- orthorhombic WMo<sub>3</sub>N<sub>4</sub> (space group Fmm2, no. 42): r²SCAN energy of formation -0.44 eV per atom
- orthorhombic Nb<sub>3</sub>SnS<sub>8</sub> (space group Imm2, no. 44): rev-vdW-DF2 energy of formation -0.93 eV per atom
- tetragonal LuO<sub>2</sub> (space group P4/nmm, no. 129): r²SCAN energy of formation -2.93 eV per atom
- tetragonal PbGeSi<sub>4</sub>N<sub>8</sub> (space group I-4, no. 82): PET-OMat-S (machine-learned potential) energy of formation -0.48 eV per atom
- hexagonal CaMg<sub>14</sub>W (space group P-6m2, no. 187): PET-OMAD-S (machine-learned potential) energy of formation 0.17 eV per atom
- tetragonal TaMoC<sub>2</sub> (space group P4/mmm, no. 123): LAK (remark: doubtful: it includes the strain energy of another functional's geometry) energy of formation -0.24 eV per atom
- Pb2ZrTiO6 (space group R3m): SevenNet-l3i5+D3(BJ) (machine-learned potential) energy of formation -2.42 eV per atom
- tetragonal YScAs<sub>2</sub> (space group P4/mmm, no. 123): MACE-MPA-0 (machine-learned potential) energy of formation -1.42 eV per atom
- orthorhombic CaMnBiBr (space group Pmm2, no. 25): MACE-MPA-0 (machine-learned potential) (remark: not the ground state; doubtful: it relaxed to a cell whose proportions differ from the given one's by over 8%) energy of formation -0.58 eV per atom
- Hf2ZrCN2 (space group Imm2): LAK (remark: doubtful: it includes the strain energy of another functional's geometry) energy of formation -1.63 eV per atom
- tetragonal NaLaPb<sub>2</sub>O<sub>6</sub> (space group P4/mmm, no. 123): GGA-PBEsol energy of formation -1.57 eV per atom
- TiNiCu2Al8 (space group P422): GGA-PBEsol energy of formation -0.17 eV per atom